DFT results

Task: estimate the PET-OMat-S (machine-learned potential) result for HfAuIn (space group I4/mmm).
Answer: lowest optical phonon at the zone centre (negative if imaginary) 37.91 cm⁻¹

Q: What does rev-vdW-DF2 give for the (001) facet of Ni4CuSe8 (space group F-43m, #216) (thickness t = 14.8 Å)?
A: The work function is 5.40 eV.

Task: estimate the WC result for Au substituting for Cd (site 1 of 3) in MgCd3S4 (space group P3m1) (1 in 12) (remark: doubtful: the moment doesn't fit the electron count, so bands are partly filled on this k-mesh).
Answer: net spin moment of the cell 0.556 μB and largest spin moment on one atom 0.155 μB

Q: What does LDA+U give for vanadium at the Os position in Rb2OsF2Br4 (space group C2/m, #12) (1 out of 4)?
A: The net spin moment of the cell is 7 μB and the largest spin moment on one atom is 1.405 μB.

Task: estimate the r2SCAN meta-GGA result for Pb at the Hf position in Hf3Zn3N (space group Fd-3m, #227) (1 out of 12).
Answer: lattice constant a 12.04 Å, mean distance from the doped site to its 2 nearest neighbours 2.664 Å and change in volume per atom 2.448 %

Q: What does r²SCAN+D3(BJ) give for Nb at the Al position in Ti3AlC (space group Pm-3m, #221) (25% Nb doping)?
A: The density of states within about 0.4 eV of the Fermi level is 0.653 states/eV per atom.

Task: estimate the r2SCAN meta-GGA result for Ti at the vanadium position (5-fold site) in Ba2V2O7 (space group P-1, #2) (1 out of 8) (remark: doubtful: the cell isn't fully relaxed).
Answer: net spin moment of the cell 1 μB and largest spin moment on one atom 0.697 μB

Q: What does HSE06 hybrid DFT give for Zr3C2O (space group C2/m, #12)?
A: The density of states within about 0.4 eV of the Fermi level is 0.214 states/eV per atom.

Task: estimate the r2SCAN meta-GGA result for the (110) facet of SrCa3Zn2 (space group P4/mmm, #123) (thickness t = 10.5 Å) (remark: doubtful).
Answer: density of states within about 0.2 eV of the Fermi level 0.936 states/eV per atom

Q: What does r2SCAN meta-GGA give for the (10-10) facet of Mg2Ag3In (space group P-3m1, #164) (thickness t = 4.1 Å)?
A: The work function is 3.60 eV.

Task: estimate the HSE06 hybrid DFT result for the (110) facet of CaCuAs (space group I41md, #109) (thickness t = 7.2 Å) (remark: doubtful: it includes the strain energy of another functional's geometry).
Answer: surface energy 0.77 J/m2

Q: What does HSE06 hybrid DFT give for Cd at the Sb position in SnSb2Te4 (space group R-3m, #166) (1 out of 8) (remark: doubtful: it includes the strain energy of another functional's geometry)?
A: The substitution energy is -0.42 eV.

Task: estimate the rMS-RPBEl result for KPrS2 (space group R-3m) (remark: doubtful: the cells may be in different spin or electronic states, so their differences needn't come from the stated change).
Answer: density of states within about 0.4 eV of the Fermi level 0.782 states/eV per atom

Q: What does r2SCAN meta-GGA give for the (110) surface of Au3InSb2 (space group I4/mmm) (5.6 Å film)?
A: The mean distance to the nearest neighbour is 2.739 Å, the distance between the film's outermost nuclei is 2.999 Å and the shortest distance between two atoms is 2.720 Å.

Q: What does r2SCAN meta-GGA give for the (11-20) facet of AuCuSnBi (space group P3m1, #156) (thickness t = 4.4 Å)?
A: The work function is 4.40 eV.

Task: estimate the OFR2 result for neutral H at an interstitial site in AgAl5 (space group P4/mmm, #123) (24-atom host supercell, Al-rich regime) (remark: doubtful: it includes the strain energy of another functional's geometry).
Answer: defect formation energy 0.66 eV

Q: What does GGA-PBEsol give for a (110) film of Rh5CoAl4 (about 8 Å thick, with Cu for the outermost Al)?
A: The work function is 4.99 eV.

Task: estimate the r²SCAN+SOC result for a neutral vacancy on the S sublattice (site 1 of 4) in a sheet of Hf3PtS8 (36-atom simulation cell, with respect to the elemental phases) (remark: doubtful: it includes the strain energy of another functional's geometry).
Answer: defect formation energy 1.97 eV

Task: estimate the MGGAC result for the (110) facet of LaScPd2 (space group P4/mmm, #123) (thickness t = 11.9 Å).
Answer: work function 2.96 eV

Task: estimate the r2SCAN meta-GGA result for Zr3FeCu (space group C2/m, #12).
Answer: volume 18.4 Å³/atom

Q: What does MS1 give for the (110) facet of Sn2GeSi (space group I-42d, #122) (6.4-Å-thick slab passivated with hydrogen)?
A: The ionization energy is 4.84 eV.

Task: estimate the optB86b-vdW result for Pt at the Pd position in CaMgPd2Si2 (space group P-3m1, #164) (1 out of 18) (remark: doubtful: it includes the strain energy of another functional's geometry).
Answer: substitution energy -0.52 eV

Task: estimate the GGA-PBEsol result for Ga2BP3 (space group Cm).
Answer: longitudinal speed of sound in a polycrystal 7.028 km/s, transverse speed of sound in a polycrystal 4.200 km/s and elastic Debye temperature 539.0 K

Task: estimate the HSE06 hybrid DFT result for the (110) facet of TiIrCoSi (space group F-43m, #216) (thickness t = 10.4 Å) (remark: not the ground state).
Answer: largest spin moment on one atom 1.768 μB

Q: What does HISS give for the (010) facet of MgCN2 (space group Pnma, #62) (thickness t = 4.9 Å)?
A: The ionization energy is 6.32 eV.

Q: What does HSE06 hybrid DFT give for a neutral vacancy on the Cd sublattice (site 2 of 2) in Ba2Cd2Sb3 (space group C2/m, #12) (28-atom simulation cell, with respect to the elemental phases) (remark: doubtful: it includes the strain energy of another functional's geometry)?
A: The defect formation energy is 2.00 eV.

Task: estimate the GGA-PBEsol result for K2PbSSe (space group P21/m, #11).
Answer: hole mass (harmonic mean over directions) 0.779 m_e, shear modulus (Hill average) 6.78 GPa, Young's modulus (Hill average) 17.69 GPa, Poisson's ratio (Hill average) 0.305 and longitudinal speed of sound in a polycrystal 2.549 km/s

Task: estimate the DFT-LDA result for the (001) facet of Pb2SeTe (space group P4/nmm, #129) (thickness t = 12.6 Å).
Answer: ionization energy 4.63 eV

Q: What does HSE06+D3(BJ) give for a neutral S vacancy in TiPt2S2Se4 (space group P-3m1) (36-atom cell)?
A: The density of states within about 0.4 eV of the Fermi level is 0.152 states/eV per atom.

Task: estimate the HSE06 hybrid DFT result for the (001) facet of Pd2Au2AgCu2 (space group C2/m, #12) (thickness t = 17.7 Å).
Answer: density of states within about 0.2 eV of the Fermi level 0.220 states/eV per atom

Q: What does HSE06 hybrid DFT give for tetragonal MoO2 (remark: doubtful: it includes the strain energy of another functional's geometry)?
A: The energy of formation is -1.85 eV/atom.
In the lab, it shows a formation enthalpy of -130 kcal/mol (tetragonal, TiO2 type, 298 K).

Q: What does GGA-PBEsol give for a neutral vacancy on the vanadium sublattice (site 3 of 4) in V15Rh (space group Pm-3m, #221) (32-site supercell)?
A: The density of states within about 0.4 eV of the Fermi level is 1.327 states/eV per atom.